## thermal ALD of Rh on Rh(111) from Rh(acac)(CO)2, then O3, doses: 10 Pa for 2 s then 100 Pa for 10 s, with 5 s purges, acac: acetylacetonate
a mean-field microkinetic model on rev-vdW-DF2 (worse than guessing on published processes) results
remark: this model missed its lab check; the model has no sink for the precursor's carbon, so any that stays limits growth; no sign that the precursor is stable; rests on which adsorbates are assumed to crowd each other; the precursor may go on decomposing, so the real window may end far lower; the film may be impure
upper edge of the ALD window within the scanned range of 50 to 400 °C: 275 °C

## Ru deposition on an Ru(0001) substrate by thermal ALD with sequential exposures to RuCl4 and then B2H6, doses: 10 Pa for 2 s then 100 Pa for 10 s, with 5 s purges
a mean-field microkinetic model on r2SCAN+rVV10//rev-vdW-DF2 (worse than guessing on published processes) results
remark: this model missed its lab check; the precursor may be bound too weakly, as this method favours another spin; near this end, the outcome rests on a by-product's vapour pressure, which is very unsure
upper edge of the ALD window within the scanned range of 50 to 400 °C: 400 °C